Simulation summary

dissociative ionization of gaseous IrOI into IrI + O⁺ + 2 e⁻ by electron impact by B2GP-PLYP-D3(BJ)//ωB97X-D3(BJ) (remark: not checked against measurements; a ground state's spin is unsure) -> thermodynamic threshold energy at 0 K 18.72 eV
amorphous SiO2 film surface with an areal OH density of 4.1/nm², reaction O-H* + MoCl5 → O-MoCl4* + HCl at a full inhibitor layer of bis(dimethylamino)dimethylsilane (bound by SiMe2(NMe2)2 + H* → SiC4H12N* + C2H7N; 2.1 per nm²), 1.45 nm² surface unit cell, gas-phase pressure of 10 Pa by transition-state theory on rev-vdW-DF2//r2SCAN+rVV10 (remark: not checked against measurements; one patch of a glass that a learned potential made; the slab has a lower form; with estimated vibrations) -> Arrhenius E_a of the reaction from the adsorbed state at 400 °C 1.26 eV, log10(k/s⁻¹) from the adsorbed state at 400 °C 3.8, log k_b (base 10, backward reaction, s⁻¹) at 400 °C 10.5, log10 of the reactive sticking probability at 400 °C -8.3
S diffusion within the Σ5 symmetric tilt grain boundary with (210) boundary plane and [001] tilt axis in fcc Ag by DFT (PBEsol) (remark: the same calculation in r2SCAN missed its lab check) -> diffusion activation energy along [1-20], including any defect formation 0.64 eV
interstitial H near the interface of amorphous SiO2 on amorphous InGaZnO4 (model 2), amorphous InGaZnO4 layer, 3.5 Å away from interface 2, bonded to 1 oxygen when the charge is +1, and to 1 gallium and 1 indium when it is -1 by HISS (remark: one site in one model; one charge is only metastable; a charge may be bound only by the small cell; its depth differs with its charge; the same calculation in HSE06 missed its lab check) -> +1/0 trap level above the valence band edge of amorphous InGaZnO4 7.46 eV
hydroxylated (-111) face of monoclinic-phase HfO2 bearing 2.3 terminal and 2.3 bridging OH groups per square nanometer, surface O atom (bonded to 3 Hf, and to Hf of the adsorbate; 1.3 Å below the adsorbate-free surface's top heavy atom) beside the adsorbed product of the step O-Hf(NEtMe)3* → O-HfH(NEtMe)2* + MeN=CHMe (earlier: Hf(NEtMe)4 binds at O-H and loses NEtMe as HNEtMe), surface coverage 0.76 nm⁻² by HSE06 ΔSCF on r2SCAN+rVV10 geometries (remark: its lab check passed, but had no case like this; the product may have lower forms) -> O 1s binding energy (referenced to the vacuum level of the adsorbate-free surface, calibrated to one measured line) 535.22 eV, O 1s CLS relative to the substrate component 0.03 eV
Ca2Pd2Ge (Fdd2), r2SCAN-relaxed structure, c < a < b by DFT (r2SCAN) -> ballistic conductance per unit area across the (001) plane 0.0769 ×10¹⁵ S/m², ballistic conductance per unit area across the (100) plane 0.142 ×10¹⁵ S/m², ballistic conductance per unit area across the (010) plane 0.162 ×10¹⁵ S/m², ballistic conductance per unit area across the (110) plane 0.153 ×10¹⁵ S/m², ballistic conductance per unit area across the (101) plane 0.0967 ×10¹⁵ S/m², ballistic conductance per unit area across the (011) plane 0.0926 ×10¹⁵ S/m²
BiPh3 adsorbed on bare Cu(111), molecularly adsorbed at 0.67 per nm² by vdW-DF2 (remark: the same calculation in r2SCAN+rVV10 missed its lab check; at best metastable, as a reacted form is lower in r2SCAN+rVV10) -> adsorption energy, defined as E(adsorbate/surface) − E(surface) − E(free adsorbate) -0.92 eV
isolated neutral Be–O diatomic system, lowest-energy electronic solution found, vs. two non-interacting atoms by scalar-relativistic MP2 (remark: not checked against measurements) -> two-body interaction energy at 0.4 Å separation 171.2 eV, two-body interaction energy at 0.45 Å separation 128.8 eV, two-body interaction energy at 0.5 Å separation 100.1 eV, two-body interaction energy at 0.6 Å separation 62.97 eV, two-body interaction energy at 0.7 Å separation 35.86 eV, two-body interaction energy at 0.8 Å separation 17.52 eV
breakup of surface-bound SiI2 into surface-bound SiI and I fragments on (021)-oriented, Si-terminated C49 TiSi2 (crystal axes chosen so that a < c < b) by rev-vdW-DF2 (remark: this method missed its lab check; an adsorbate has partly split; the saddle has no imaginary mode on a rigid slab) -> activation energy from the adsorbed reactant 0.00 eV
SiBrCl2(ads) → SiBrCl(ads) + Cl(ads) on hexagonal MoSi2(10-11) (Si termination) by r2SCAN+rVV10//rev-vdW-DF2 (remark: not checked against measurements) -> ΔE_rxn (species adsorbed separately) -1.00 eV
MgO (magnesium oxide), Ba_Mg, defect conc. 1E20/cm³, charge 0 by HSE06 (partly with r2SCAN force constants) + T-matrix and Boltzmann transport (remark: the same calculation in r2SCAN missed its lab check) -> defect contribution to the mean phonon scattering rate at 2 THz 4.5 ns⁻¹, defect contribution to the mean phonon scattering rate at 3 THz 280 ns⁻¹, defect contribution to the mean phonon scattering rate at 4 THz 130 ns⁻¹, defect contribution to the mean phonon scattering rate at 6 THz 79 ns⁻¹, defect contribution to the mean phonon scattering rate at 8 THz 190 ns⁻¹, defect contribution to the mean phonon scattering rate at 12 THz 250 ns⁻¹
Pca2_1 Hf0.5Zr0.5O2 (101) slab in vacuum (8 cation layers), polar axis along c, alternating Hf and Zr planes, 1 NH2⁻ adsorbed on the positive surface and 1 H⁺ on the negative surface per 37 Å² cell by r2SCAN+rVV10 (remark: not checked against measurements) -> average bond length in cation layer 7 from the positive polar surface 2.134 Å, average bond length in cation layer 8 from the positive polar surface 2.071 Å